First-principles data

Q: What does rev-vdW-DF2 give for the band of the bend of OH bonded to Ge (one mode per cell) at the reacting site before the step Ge-O-H* + Hf(NMe2)4 → Ge-O-Hf(NMe2)3* + HNMe2 (earlier: GeCl4 binds at O-H and loses Cl as HCl, then H2O replaces the grafted group's Cl with OH, releasing HCl (three times)) on alpha-cristobalite SiO₂ (101) surface carrying 4.9 × 10¹⁴ single silanols/cm² (1.6 nm² cell) (remark: not checked against measurements)?
A: The infrared intensity (per cell, field normal to the surface) is 2.8 km/mol.